Calculated properties

We ran WC on SrCuCrAs2 (space group I-4m2) and found that its net magnetic moment μ is 0.60 Bohr magnetons per atom.
When the (11-20) facet of Ni2AuSn4 (space group R-3m) (6.3 Å thick film) is calculated with HSEsol, the calculated bandgap energy is 0.00 eV.
When a V_Ge^{×} center (8-fold site) in Y2Sc4Ge3O2 (space group I4/mmm) (simulation box of 33 atoms) is calculated with r2SCAN, the average outward movement of the atoms coordinating the defect site is 0.047 Å and the largest displacement of a host atom is 0.057 Å.
When the (010) surface of InGaNAs (space group Cm) (5.5 Å film) is calculated with r2SCAN+rVV10, the calculated direct band gap is 0.655 eV.
We ran SevenNet-l3i5 (machine-learned potential) on ordered Mg0.5Cd0.5S0.5Se0.5 (space group Pm) (remark: without LO-TO splitting) and found that its highest-frequency Γ mode without LO–TO splitting is 316 cm⁻¹.
When a Pd_Ni center (next to 5 Co, 2 Fe and 5 Ni) in Fe2Co3Ni4 (space group C2/m) (1 in every 16 substituted) is calculated with PBEsol, the substitution energy is 0.30 eV.
When CaMgSn (space group P4/nmm) is calculated with r2SCAN, the unit-cell edge length a is 4.625 Å and the c lattice constant is 7.706 Å.
When the (110) facet of ordered CoIn0.2Al0.8 (space group P4/mmm) (8.0 Å thick film) is calculated with rVV10, the calculated bandgap energy is 0.00 eV.
We ran r2SCAN on the (110) surface of SrLa4Ag5 (space group P4/mmm) (5.3 Å film) and found that its average distance from each atom to its closest neighbor is 3.057 Å, its film thickness t from the outermost nuclear positions is 2.926 Å and its closest atom–atom distance is 2.992 Å.
When an Ir_Zn^{×} center (14-fold site) in Ir4Zn3Si (space group I4/mmm) (simulation box of 32 atoms) is calculated with r2SCAN, the density of states N(E) averaged over approximately EF ± 0.4 eV is 0.304 states/eV per atom.
When a two-dimensional crystal of SiAsS is calculated with HSE06, the ionization potential (IP) is 6.06 eV.
When Si substituting for Ge in TiCoGe (space group Pnma) (1 in 8) is calculated with HSE06, the density of states N(E) averaged over approximately EF ± 0.4 eV is 0.457 states/eV per atom.
We ran MACE-MPA-0+D3(BJ) (machine-learned potential) on ordered Mg0.8Hg0.2Se0.2Te0.8 (space group Imm2) and found that its Debye temperature derived from elastic moduli is 174.7 K.
We ran r2SCAN on a Cu_In center in spinel CdIn2O4 (1 in every 8 substituted) and found that its substitution energy is 3.58 eV.
When a slab cut parallel to the (100) plane of Pd4AgSn (thickness: approx. 8 Å, indexing: ordered cell, substitution: Au for outermost Pd) is calculated with HSE06, the work function is 4.95 eV.
When the (110) surface of NbW2Mo4 (space group Fmmm) (6.4 Å film) is calculated with r2SCAN+SOC (remark: doubtful: it includes the strain energy of another functional's geometry), the surface energy σ is 3.42 J m-2.